Calculations on an isolated neutral Ni–W atom pair (lowest-energy electronic solution found) with scalar-relativistic r²SCAN yield an energy separation of the two lowest-lying electronic configurations found at an internuclear distance of 1.8 Å of 0.43 eV and an energy separation of the two lowest-lying electronic configurations found at an internuclear distance of 2 Å of 0.40 eV.

Calculations on an isolated neutral Li–W atom pair (lowest-energy electronic solution found) with scalar-relativistic r²SCAN yield an energy separation of the two lowest-lying electronic configurations found at an internuclear distance of 0.125 Å of 0.26 eV, an energy separation of the two lowest-lying electronic configurations found at an internuclear distance of 0.15 Å of 0.37 eV, an energy separation of the two lowest-lying electronic configurations found at an internuclear distance of 0.2 Å of 0.56 eV, an energy separation of the two lowest-lying electronic configurations found at an internuclear distance of 0.25 Å of 0.65 eV, an energy separation of the two lowest-lying electronic configurations found at an internuclear distance of 0.3 Å of 0.61 eV and an energy separation of the two lowest-lying electronic configurations found at an internuclear distance of 0.35 Å of 0.28 eV.

With scalar-relativistic r²SCAN, we obtain for an isolated neutral Lu–Bi atom pair (lowest-energy electronic solution found) an energy separation of the two lowest-lying electronic configurations found at an internuclear distance of 0.5 Å of 0.11 eV, an energy separation of the two lowest-lying electronic configurations found at an internuclear distance of 0.6 Å of 0.39 eV, an energy separation of the two lowest-lying electronic configurations found at an internuclear distance of 0.7 Å of 0.85 eV, an energy separation of the two lowest-lying electronic configurations found at an internuclear distance of 0.8 Å of 0.83 eV, an energy separation of the two lowest-lying electronic configurations found at an internuclear distance of 0.9 Å of 0.79 eV and an energy separation of the two lowest-lying electronic configurations found at an internuclear distance of 1 Å of 0.74 eV.

Calculations on an isolated neutral Ne–Re atom pair (lowest-energy electronic solution found) with scalar-relativistic r²SCAN yield an energy separation of the two lowest-lying electronic configurations found at an internuclear distance of 0.6 Å of 0.23 eV, an energy separation of the two lowest-lying electronic configurations found at an internuclear distance of 0.7 Å of 0.72 eV, an energy separation of the two lowest-lying electronic configurations found at an internuclear distance of 0.8 Å of 0.50 eV, an energy separation of the two lowest-lying electronic configurations found at an internuclear distance of 0.9 Å of 0.48 eV, an energy separation of the two lowest-lying electronic configurations found at an internuclear distance of 1 Å of 0.94 eV and an energy separation of the two lowest-lying electronic configurations found at an internuclear distance of 1.2 Å of 0.16 eV.

Calculations on an isolated neutral Ne–Cs atom pair (lowest-energy electronic solution found) with scalar-relativistic r²SCAN yield an energy separation of the two lowest-lying electronic configurations found at an internuclear distance of 0.4 Å of 0.22 eV, an energy separation of the two lowest-lying electronic configurations found at an internuclear distance of 0.45 Å of 0.71 eV, an energy separation of the two lowest-lying electronic configurations found at an internuclear distance of 0.5 Å of 0.03 eV, an energy separation of the two lowest-lying electronic configurations found at an internuclear distance of 0.6 Å of 0.01 eV, an energy separation of the two lowest-lying electronic configurations found at an internuclear distance of 0.7 Å of 0.81 eV and an energy separation of the two lowest-lying electronic configurations found at an internuclear distance of 0.8 Å of 0.66 eV.

With scalar-relativistic r²SCAN, we obtain for an isolated neutral Li–Zr atom pair (lowest-energy electronic solution found) an energy separation of the two lowest-lying electronic configurations found at an internuclear distance of 0.6 Å of 0.52 eV, an energy separation of the two lowest-lying electronic configurations found at an internuclear distance of 0.7 Å of 0.10 eV, an energy separation of the two lowest-lying electronic configurations found at an internuclear distance of 0.8 Å of 0.16 eV, an energy separation of the two lowest-lying electronic configurations found at an internuclear distance of 0.9 Å of 0.28 eV, an energy separation of the two lowest-lying electronic configurations found at an internuclear distance of 1 Å of 0.34 eV and an energy separation of the two lowest-lying electronic configurations found at an internuclear distance of 1.1 Å of 0.39 eV.

With scalar-relativistic r²SCAN, we obtain for an isolated neutral V–Ta atom pair (lowest-energy electronic solution found) an energy separation of the two lowest-lying electronic configurations found at an internuclear distance of 0.3 Å of 0.77 eV, an energy separation of the two lowest-lying electronic configurations found at an internuclear distance of 0.35 Å of 0.01 eV, an energy separation of the two lowest-lying electronic configurations found at an internuclear distance of 0.4 Å of 0.93 eV, an energy separation of the two lowest-lying electronic configurations found at an internuclear distance of 1.3 Å of 0.88 eV, an energy separation of the two lowest-lying electronic configurations found at an internuclear distance of 1.4 Å of 0.11 eV and an energy separation of the two lowest-lying electronic configurations found at an internuclear distance of 1.5 Å of 0.53 eV.

Calculations on an isolated neutral Si–Xe atom pair (lowest-energy electronic solution found) with scalar-relativistic r²SCAN yield an energy separation of the two lowest-lying electronic configurations found at an internuclear distance of 0.25 Å of 0.35 eV, an energy separation of the two lowest-lying electronic configurations found at an internuclear distance of 0.3 Å of 0.14 eV, an energy separation of the two lowest-lying electronic configurations found at an internuclear distance of 0.35 Å of 0.50 eV, an energy separation of the two lowest-lying electronic configurations found at an internuclear distance of 0.4 Å of 0.61 eV, an energy separation of the two lowest-lying electronic configurations found at an internuclear distance of 0.45 Å of 0.02 eV and an energy separation of the two lowest-lying electronic configurations found at an internuclear distance of 0.5 Å of 0.98 eV.

With scalar-relativistic r²SCAN, we obtain for an isolated neutral Ca–Sr atom pair (lowest-energy electronic solution found) an energy separation of the two lowest-lying electronic configurations found at an internuclear distance of 2.6 Å of 0.32 eV, an energy separation of the two lowest-lying electronic configurations found at an internuclear distance of 2.8 Å of 0.03 eV, an energy separation of the two lowest-lying electronic configurations found at an internuclear distance of 3 Å of 0.25 eV, an energy separation of the two lowest-lying electronic configurations found at an internuclear distance of 3.25 Å of 0.36 eV, an energy separation of the two lowest-lying electronic configurations found at an internuclear distance of 3.5 Å of 0.03 eV and an energy separation of the two lowest-lying electronic configurations found at an internuclear distance of 3.75 Å of 0.24 eV.

With scalar-relativistic r²SCAN, we obtain for an isolated neutral Cs–Re atom pair (lowest-energy electronic solution found) an energy separation of the two lowest-lying electronic configurations found at an internuclear distance of 2.6 Å of 0.42 eV, an energy separation of the two lowest-lying electronic configurations found at an internuclear distance of 2.8 Å of 0.26 eV and an energy separation of the two lowest-lying electronic configurations found at an internuclear distance of 3 Å of 0.19 eV.

Calculations on an isolated neutral K–Sc atom pair (lowest-energy electronic solution found) with scalar-relativistic r²SCAN yield an energy separation of the two lowest-lying electronic configurations found at an internuclear distance of 0.2 Å of 0.53 eV, an energy separation of the two lowest-lying electronic configurations found at an internuclear distance of 0.25 Å of 0.03 eV, an energy separation of the two lowest-lying electronic configurations found at an internuclear distance of 0.3 Å of 0.23 eV, an energy separation of the two lowest-lying electronic configurations found at an internuclear distance of 0.35 Å of 0.02 eV, an energy separation of the two lowest-lying electronic configurations found at an internuclear distance of 0.45 Å of 0.91 eV and an energy separation of the two lowest-lying electronic configurations found at an internuclear distance of 0.5 Å of 0.14 eV.

Calculations on an isolated neutral Cl–La atom pair (lowest-energy electronic solution found) with scalar-relativistic r²SCAN yield an energy separation of the two lowest-lying electronic configurations found at an internuclear distance of 0.25 Å of 0.14 eV, an energy separation of the two lowest-lying electronic configurations found at an internuclear distance of 0.3 Å of 0.19 eV, an energy separation of the two lowest-lying electronic configurations found at an internuclear distance of 0.8 Å of 0.44 eV, an energy separation of the two lowest-lying electronic configurations found at an internuclear distance of 0.9 Å of 0.44 eV, an energy separation of the two lowest-lying electronic configurations found at an internuclear distance of 1 Å of 0.11 eV and an energy separation of the two lowest-lying electronic configurations found at an internuclear distance of 1.1 Å of 0.18 eV.

Calculations on an isolated pair of neutral N and W atoms (lowest electronic state found) with scalar-relativistic r²SCAN yield an energy separation of the two lowest-lying electronic configurations found at an internuclear distance of 0.6 Å of 0.91 eV, an energy separation of the two lowest-lying electronic configurations found at an internuclear distance of 0.7 Å of 0.28 eV, an energy separation of the two lowest-lying electronic configurations found at an internuclear distance of 0.8 Å of 0.17 eV, an energy separation of the two lowest-lying electronic configurations found at an internuclear distance of 0.9 Å of 0.68 eV, an energy separation of the two lowest-lying electronic configurations found at an internuclear distance of 1.3 Å of 0.83 eV and an energy separation of the two lowest-lying electronic configurations found at an internuclear distance of 1.4 Å of 0.74 eV.

Calculations on an isolated pair of neutral N and Ru atoms (lowest electronic state found) with scalar-relativistic r²SCAN yield an energy separation of the two lowest-lying electronic configurations found at an internuclear distance of 0.45 Å of 0.39 eV and an energy separation of the two lowest-lying electronic configurations found at an internuclear distance of 0.5 Å of 0.36 eV.

With scalar-relativistic r²SCAN, we obtain for an isolated pair of neutral S and Mo atoms (lowest electronic state found) an energy separation of the two lowest-lying electronic configurations found at an internuclear distance of 0.8 Å of 0.78 eV, an energy separation of the two lowest-lying electronic configurations found at an internuclear distance of 0.9 Å of 0.45 eV, an energy separation of the two lowest-lying electronic configurations found at an internuclear distance of 1 Å of 0.72 eV, an energy separation of the two lowest-lying electronic configurations found at an internuclear distance of 1.1 Å of 0.53 eV, an energy separation of the two lowest-lying electronic configurations found at an internuclear distance of 1.2 Å of 0.58 eV and an energy separation of the two lowest-lying electronic configurations found at an internuclear distance of 1.4 Å of 0.30 eV.

Calculations on an isolated pair of neutral Be and Na atoms (lowest electronic state found) with scalar-relativistic r²SCAN yield an energy separation of the two lowest-lying electronic configurations found at an internuclear distance of 0.6 Å of 0.19 eV, an energy separation of the two lowest-lying electronic configurations found at an internuclear distance of 0.7 Å of 0.15 eV, an energy separation of the two lowest-lying electronic configurations found at an internuclear distance of 0.8 Å of 0.49 eV, an energy separation of the two lowest-lying electronic configurations found at an internuclear distance of 0.9 Å of 0.77 eV, an energy separation of the two lowest-lying electronic configurations found at an internuclear distance of 1 Å of 0.92 eV and an energy separation of the two lowest-lying electronic configurations found at an internuclear distance of 1.1 Å of 0.75 eV.